When ScB2C2 [Pbam] is calculated with DFT-r2SCAN, the average on-site force constant of Sc is 169 N/m, the average on-site force constant of B is 402 N/m and the average on-site force constant of C is 443 N/m.